First-principles data

Formula, Symmetry, System, Method, Remark, Work function [eV], measured
Ni2CaAs2(100) surface, No. 139, thickness t = 8.2 Å, DFT-PBE, -, 4.09, -
Cd3Pd(111) surface, No. 221, thickness t = 9.6 Å, DFT-PBE, "doubtful: the k-mesh, or the interpolation on it, may be too coarse", 4.38, -
indium, -, "(001) slab, thickness ≈ 11 Å, Cu substituted for the outermost In", DFT-PBEsol, -, 4.09, -
cobalt, -, "(0001) slab, thickness ≈ 14 Å, Fe substituted for the outermost Co", DFT-PBE, -, 4.89, -
Rh3Te4, C2/m, "(001) surface, 17.8 Å film", DFT-PBEsol, -, 4.76, -
HfZrSe2Te2, Pm, "sheet, 2 layers", PBE+D3(BJ), doubtful, 4.91, -
nickel monoaluminide, -, "(110) slab, thickness ≈ 8 Å, Pt substituted for the outermost Al", DFT-PBE, -, 5.14, -
NbSSe, No. 160, "freestanding sheet, 4 ML", PBE+D3(BJ), doubtful, 5.64, -
MoW(010) surface, No. 65, thickness t = 9.0 Å, PW91, -, 4.74, -
hcp aluminum(10-10) surface, No. 194, thickness t = 9.8 Å, DFT-PBE, -, 4.12, "Al (α-Al, fcc, Fm-3m): work function = 4.28 eV"
Mo2Ga5, P4/mbm, "(100) surface, 4.6 Å film", DFT-PBE, -, 4.24, -
Ni2PtFe(11-20) surface, No. 187, thickness t = 5.3 Å, DFT-PBE, -, 4.64, -
Zr2SiGe, Pmn21, "(100) surface, 9.6 Å film", DFT-PBEsol, -, 3.59, -
Ta2Si, I4/mcm, "(101) surface, 3.9 Å film", DFT-PBE, -, 4.13, -
barium monosilicide(001) surface, No. 63, thickness t = 16.4 Å, DFT-PBEsol, -, 2.47, -
Hf2Ge, -, "(101) slab, thickness ≈ 8 Å, Al substituted for the outermost Hf", DFT-PBEsol, -, 4.21, -
CoIn(110) surface, No. 221, thickness t = 8.7 Å, DFT-PBEsol, -, 4.63, -
rock salt lutetium nitride(001) surface, -, thickness t = 11.9 Å, DFT-PBE, -, 3.11, -
MoSiC2, P63mc, "(11-20) surface, 6.2 Å film", DFT (LDA), -, 5.00, -
TiW2Ta2C5(110) surface, No. 139, thickness t = 6.6 Å, DFT-r2SCAN, -, 3.80, -
PtTe, R-3m, "sheet, 1 layer", PBE+D3(BJ), -, 4.56, -
WNbS4, No. 8, "freestanding sheet, number of layers: 1", PBE+D3(BJ), -, 5.84, -
VMoAs2, P-3m1, "(10-10) surface, 8.6 Å film", DFT (LDA), -, 4.88, -
FeSe, -, "As substituting for Se in a sheet, 5.56% As", DFT-PBE, doubtful, 4.40, -